HISS predicts that near-interfacial V_O defect with one N atom added, a-HfO2 on a-In3GaZn2O8 (0.5 angstroms inside the In3GaZn2O8 (amorphous) from interface 1) (remark: one site in one model; shallow levels aren't counted; includes a wider rearrangement of the stack) has an equilibrium trap charge state with EF at Ev of a-In3GaZn2O8 of 4 e and a thermodynamically stable charge state for EF at the a-In3GaZn2O8 CBM of -1 e.